Computed values

According to optB88-vdW//rev-vdW-DF2, H$_2$O* → OH* + H* on the Si-terminated Mo$_5$Si$_3$(110) surface (remark: the same calculation in rev-vdW-DF2 missed its lab check) has an energy barrier for the surface reaction from the adsorbed initial state of 0.59 eV and an apparent activation barrier, referenced to the gas-phase reactant of 0.12 eV. At the rev-vdW-DF2 level, Al(Me-amd)Cl2 adsorbed on Al-terminated RuAl(100) (Me-amd: N,N'-dimethylacetamidinate) shows a d(C–C) in the adsorbate of 1.50 Å and a longest aluminum-chlorine bond length in the adsorbate of 2.33 Å.